Calculated properties

| compound | symmetry | measured | functional | result |
|---|---|---|---|---|
| B3 ZnO | - | band gap 3.27 eV (zinc blende) | B3LYP | calculated band gap 2.43 eV |
| 19H-SiC | P3m1, no. 156 | SiC (cubic, beta, F-43m): formation enthalpy -0.338 eV/atom (298.15 K) | DFT (PBE) | formation energy from the elements -0.27 eV atom⁻¹ |